HF with trifluoroacetic acid, 185 °C, 3000 Pa by PySCF (B3LYP, small basis) (remark: the pressure is the additive's, beside 1,000 Pa of HF) -> helper's share of the nitride's rate 0.97, helper's saddle energy on oxide 0.11 eV, log10 of the nitride's etch rate in nm/min -1.20, log10 of the selectivity for nitride 4.10
HF in the presence of O=C(O)C(F)(F)C(F)(F)F at 20000 Pa and 222 °C by B3LYP-D3(BJ) saddle energies with OrbMol vibrations in Eyring rates (remark: the pressure is the additive's, beside 1,000 Pa of HF) -> helper's share of the nitride's rate 0.99, log10 of the nitride's etch rate in nm/min -0.84, log10 of the selectivity for nitride 5.46
HF in the presence of CC(F)(F)C(=O)O at a temperature of 180 °C and a pressure of 10000 Pa by B3LYP-D3(BJ) saddle energies with OrbMol vibrations in Eyring rates (remark: the pressure is the additive's, beside 1,000 Pa of HF) -> helper's share of the nitride's rate 0.99, log10 of the nitride's etch rate in nm/min -1.08, log10 of the selectivity for nitride 6.24
HF in the presence of O=C(O)C(Cl)(Cl)Cl at 6000 Pa and 250 °C by B3LYP-D3(BJ) saddle energies with OrbMol vibrations in Eyring rates (remark: the pressure is the additive's, beside 1,000 Pa of HF) -> helper's share of the nitride's rate 0.92, log10 of the nitride's etch rate in nm/min -1.82, log10 of the selectivity for nitride 3.87
HF in the presence of O=C(O)C(F)F at 10000 Pa and 260 °C by PySCF (B3LYP, small basis) (remark: the pressure is the additive's, beside 1,000 Pa of HF) -> helper's share of the nitride's rate 0.65, helper's saddle energy on oxide 0.08 eV, log10 of the nitride's etch rate in nm/min -1.63, log10 of the selectivity for nitride 2.18
HF in the presence of O=C(O)C(F)(F)Cl at 15000 Pa and 170 °C by B3LYP-D3(BJ) saddle energies with OrbMol vibrations in Eyring rates (remark: the pressure is the additive's, beside 1,000 Pa of HF) -> helper's share of the nitride's rate 1, log10 of the nitride's etch rate in nm/min -0.48, log10 of the selectivity for nitride 6.82